Mo3Nb2Ta (#123), (110) facet, 4.5 Å thin film by DFT (r2SCAN) -> mean distance to the nearest neighbour 2.637 Å, distance between the film's outermost nuclei 2.122 Å, shortest distance between two atoms 2.636 Å
FeCaBaN2 (#12), (010) facet, 9.9 Å thin film by DFT (r2SCAN) (remark: not the ground state) -> mean distance to the nearest neighbour 2.099 Å, distance between the film's outermost nuclei 7.731 Å, shortest distance between two atoms 1.814 Å
LaAsS (#62), (010) facet, 3.9 Å thin film by DFT (r2SCAN) -> mean distance to the nearest neighbour 2.684 Å, distance between the film's outermost nuclei 3.103 Å, shortest distance between two atoms 2.538 Å
In2Se, (001)-oriented film, about 9 Å thick, with silver in place of the outermost indium by DFT (PBEsol) -> mean distance to the nearest neighbour 2.566 Å, height between the outermost atoms 6.079 Å, distance from a replaced site to the nearest atom of the rest of the film 2.435 Å
GaAuS2 (#166), (11-20) facet, 3.6 Å thin film by hybrid DFT (HSE06) -> mean distance to the nearest neighbour 2.301 Å, distance between the film's outermost nuclei 2.235 Å, shortest distance between two atoms 2.284 Å
Al2Ru3Mo (#123), (101) facet, 8.5 Å thin film by DFT (r2SCAN) -> mean distance to the nearest neighbour 2.516 Å, distance between the film's outermost nuclei 7.266 Å, shortest distance between two atoms 2.432 Å
VMo2 (P21/m), (001) surface, 14.9 Å film by DFT (r2SCAN) -> mean distance to the nearest neighbour 2.534 Å, distance between the film's outermost nuclei 13.33 Å, shortest distance between two atoms 2.407 Å
Hf4MoPd (P4/mmm), (110) surface, 7.0 Å film by DFT (r2SCAN) -> mean distance to the nearest neighbour 2.774 Å, distance between the film's outermost nuclei 4.658 Å, shortest distance between two atoms 2.717 Å
Bi2RbCsS4 (#5), (100) facet, 15.7 Å thin film by DFT (r2SCAN) -> mean distance to the nearest neighbour 2.753 Å, distance between the film's outermost nuclei 14.07 Å, shortest distance between two atoms 2.537 Å
SnSr2Sb2 (#127), (100) facet, 4.1 Å thin film by DFT (r2SCAN) -> mean distance to the nearest neighbour 3.190 Å, distance between the film's outermost nuclei 2.354 Å, shortest distance between two atoms 2.829 Å
Zn3CuHf4 (#123), (110) facet, 9.1 Å thin film by DFT (r2SCAN) -> mean distance to the nearest neighbour 2.770 Å, distance between the film's outermost nuclei 7.023 Å, shortest distance between two atoms 2.637 Å
AuCu2Zn (Pmm2), (110) surface, 4.3 Å film by DFT (r2SCAN) -> mean distance to the nearest neighbour 2.519 Å, distance between the film's outermost nuclei 2.442 Å, shortest distance between two atoms 2.435 Å
Ta2ZrHfSi2, (100)-oriented film, about 8 Å thick, with molybdenum in place of the outermost tantalum by DFT (PBEsol) -> mean distance to the nearest neighbour 2.668 Å, height between the outermost atoms 5.914 Å, distance from a replaced site to the nearest atom of the rest of the film 2.605 Å
WNb, (010)-oriented film, approx. thickness: 11 Å, orientation: {100} (parent cubic basis), substitution: Mo for outermost W by DFT (PBEsol) -> mean distance to the nearest neighbour 2.657 Å, height between the outermost atoms 9.732 Å, distance from a replaced site to the nearest atom of the rest of the film 2.474 Å
Cd3O2Cl2 (#14), (001) facet, 6.0 Å thin film by DFT (r2SCAN) -> mean distance to the nearest neighbour 2.232 Å, distance between the film's outermost nuclei 5.657 Å, shortest distance between two atoms 2.056 Å
ordered In0.8Ga0.2As (#82), (100) facet, 19.0 Å thin film by DFT (r2SCAN) -> mean distance to the nearest neighbour 2.581 Å, distance between the film's outermost nuclei 17.68 Å, shortest distance between two atoms 2.460 Å
Pb3Ba (#166), (0001) facet, 22.6 Å thin film by DFT (r2SCAN) -> mean distance to the nearest neighbour 3.374 Å, distance between the film's outermost nuclei 20.12 Å, shortest distance between two atoms 3.177 Å
SnCd2SiP4 (#82), (100) facet, 8.6 Å thin film by hybrid DFT (HSE06) -> mean distance to the nearest neighbour 2.362 Å, distance between the film's outermost nuclei 8.550 Å, shortest distance between two atoms 2.238 Å
Ti4SiC2Sb (#187), (11-20) facet, 6.2 Å thin film by DFT (r2SCAN) -> mean distance to the nearest neighbour 2.173 Å, distance between the film's outermost nuclei 5.749 Å, shortest distance between two atoms 1.993 Å
Ir3Si (I4/mcm), (101) surface, 6.6 Å film by DFT (r2SCAN) -> mean distance to the nearest neighbour 2.413 Å, distance between the film's outermost nuclei 4.627 Å, shortest distance between two atoms 2.362 Å
Sc5SiSe4, (100)-oriented film, approx. thickness: 9 Å, orientation: {310} (parent cubic basis), substitution: S for outermost Se by DFT (PBEsol) -> mean distance to the nearest neighbour 2.577 Å, height between the outermost atoms 7.630 Å, distance from a replaced site to the nearest atom of the rest of the film 2.598 Å
BiAuSr (#186), (11-20) facet, 4.8 Å thin film by DFT (PBEsol) -> mean distance to the nearest neighbour 2.869 Å, distance between the film's outermost nuclei 3.068 Å, shortest distance between two atoms 2.784 Å
AgYSe2 (#113), (100) facet, 13.2 Å thin film by hybrid DFT (HSE06) -> mean distance to the nearest neighbour 2.653 Å, distance between the film's outermost nuclei 13.28 Å, shortest distance between two atoms 2.518 Å
4H-PbI2, atomically thin sheet, 4-layer by r2SCAN+D3(BJ) -> mean distance to the nearest neighbour 3.242 Å, height between the outermost atoms 24.91 Å, mean spacing of the layers 7.055 Å